Computed values

ZrTiN2 [R-3m] | PBEsol | density of states within about 0.2 eV of the Fermi level: 0.387 states/eV per atom | mean Fermi velocity: 6.879 10⁵ m/s | energy relative to the C2/m structure: -10.43 meV/atom